{"compound": "TaTi3Ge4Si4", "space_group": "C2", "method": "r²SCAN", "volume [Å³ per atom]": 15.0}